* tetragonal SnGeSi₄ (I-4m2), neutral Si vacancy defect (Vac_Si) (next to 2 Ge and 2 Si), 30-atom cell, from the pure elements: DFT (LDA) (remark: doubtful: it includes the strain energy of another functional's geometry) formation energy E_f 3.45 eV
* Mg3Cd3S2Te4 (P1), neutral Te-on-Cd antisite (site 1 of 3), 36-atom cell, from the pure elements: r2SCAN+D3(BJ)-ATM formation energy E_f 2.61 eV
* tetragonal calcium gallium antimonide Ca₄GaSb (P4/mmm): hybrid DFT (HSE06) electronic density of states near the Fermi level (within about 0.4 eV) 0.271 states/eV per atom
* rhombohedral Sc-Pd-Al compound Sc₄Pd₂Al (R-3m): DFT (r2SCAN) electronic density of states near the Fermi level (within about 0.2 eV) 0.735 states/eV per atom
* Ir5Rh3 (Cmmm), neutral Ir vacancy (site 3 of 3), 32-atom cell: DFT (r2SCAN) average nearest-neighbor outward relaxation at the defect site -0.025 Å, maximum host-atom displacement 0.050 Å
* monoclinic Ag₂Te₂Se (C2/m): DFT (r2SCAN) electronic density of states near the Fermi level (within about 0.2 eV) 0.507 states/eV per atom
* post-titanite CaGe₂O₅, H-on-O substitution (H_O) (site 1 of 4), 1 in 20: DFT (PBEsol) net spin magnetisation per cell 1 μB, maximum spin magnetic moment on a single atom 0.125 μB
* WSi4C5 (R3m), P substituting for Si (site 4 of 4), 1 in 16: optPBE-vdW (remark: doubtful: the cells may differ in a second way, such as a distortion that only some of them made, so their differences needn't come from the stated change) electronic density of states near the Fermi level (within about 0.4 eV) 0.223 states/eV per atom
* rhombohedral RaB₂PbO₆ (R-3): hybrid DFT (HSE06) theoretical largest energy gap near the Fermi level 3.441 eV, theoretical HOMO-LUMO gap 3.441 eV
* Zr4ZnGa (I422): r2SCAN+rVV10+SOC electronic density of states near the Fermi level (within about 0.4 eV) 0.937 states/eV per atom
* Y2RhZn6 (P-3m1): HSE12s theoretical energy gap 0.00 eV
* AuAg2S2 (I4/mmm): r2SCAN-L electronic density of states near the Fermi level (within about 0.4 eV) 0.231 states/eV per atom
* HfZrAg (P4/nmm), neutral O interstitial, 24-atom cell, from the pure elements: MACE-MPA-0 (machine-learned potential) (remark: doubtful: it relaxed to a cell whose proportions differ from the given one's by over 8%) formation energy E_f -5.57 eV
* tetragonal CaPtGeSi₂ (I4mm), Zn-on-Ge substitution (Zn_Ge), 1 in 9: r2SCAN+SOC electronic density of states near the Fermi level (within about 0.4 eV) 0.269 states/eV per atom
* orthorhombic zirconium niobium carbide ZrNb₂C₂ (Immm), (100) surface, 8.1 Å film: r2SCAN+SOC electronic density of states near the Fermi level (within about 0.2 eV) 0.560 states/eV per atom
* rhombohedral Y₈PtGe₃Te₄ (R-3m), neutral Ge vacancy defect (Vac_Ge), 32-atom cell, from the pure elements: DFT (PBEsol) formation energy E_f 2.49 eV
* monoclinic TlNbOBr₄ (C2), sheet, 1 layer: rVV10 ionization energy 6.78 eV
* pyrite-type PbO2 (Pa-3), (110) surface, 7.6 Å film: HSE12s ionization energy 8.24 eV
* ScHfZn2 (P4/mmm), (110) surface, 9.2 Å film: hybrid DFT (HSE06) (remark: doubtful: it includes the strain energy of another functional's geometry) γ_surf 1.63 J/m²
* Sn2Si7C (R3m), (11-20) surface, 5.8 Å film: hybrid DFT (HSE06) electronic density of states near the Fermi level (within about 0.2 eV) 0.197 states/eV per atom
* Ti3V2CrC6 (C2/m), Sc substituting for Ti (site 1 of 2), 1 in 6: DFT (PBEsol) unit-cell edge length a 15.41 Å, b-axis lattice constant 2.967 Å, c-axis length 5.172 Å, mean dopant–neighbour distance over the 6 closest atoms 2.188 Å, atomic volume change ΔΩ/Ω_0 1.536 %
* TlHgInCl6 (P312): DFT (PBEsol) K_0 20 GPa
* monoclinic barium calcium copper oxide BaCaCuO₃ (C2/m), (100) surface, 18.6 Å film: DFT (PBEsol) electronic density of states near the Fermi level (within about 0.2 eV) 0.114 states/eV per atom
* monoclinic lanthanum lead oxide La₅Pb₂O₁₂ (C2/m): DFT (PBEsol) unit-cell edge length a 13.12 Å, b-axis lattice constant 6.304 Å, c-axis length 7.766 Å, theoretical density 7.041 g/cc, mean nearest-neighbour distance 2.274 Å, angle β between the conventional lattice vectors a and c 107.2 degrees